With DD-RSH-CAM, we obtain for CsRbTeF6 [P3, trigonal] (under biaxial strain of +0.5% in the (0001) plane) a theoretical energy gap of 9.09 eV. With DFT (r2SCAN), we obtain for MgLaNi2Bi2 [P-3m1, trigonal] a theoretical energy gap of 0.00 eV. With HISS, we obtain for AgPt2Ga [I4/mmm, tetragonal] (keeping the MgPt2Ga lattice) a theoretical energy gap of 0.00 eV. Calculations on CdHgZn4Se2Te4 [C2, monoclinic] with DFT (r2SCAN) yield a theoretical energy gap of 0.91 eV. With r²SCAN+rVV10, we obtain for 2H-SiC [P63mc] (+1.5% biaxial strain in the (11-20) plane) a theoretical energy gap of 2.50 eV. When unstrained SiC (2H, P63mc) is measured, the band gap is 3.2 eV. Calculations on ordered Mg0.5Zn0.5S [I-42d, tetragonal] with DFT (r2SCAN) yield a theoretical energy gap of 3.41 eV. With MS-PBEl, we obtain for Ca2CdZn2Te5 [I-4m2, tetragonal] a theoretical energy gap of 1.45 eV. Calculations on IrNi [Pm-3m, cubic] with hybrid DFT (HSE06) yield a theoretical energy gap of 0.00 eV.